Calculated properties

CaMg14Zr (space group P4/mmm), neutral antisite zirconium on the magnesium sublattice (site 1 of 5), 32-atom cell by r2SCAN+SOC => density of states N(E) averaged over approximately E_F ± 0.4 eV 0.583 states/eV per atom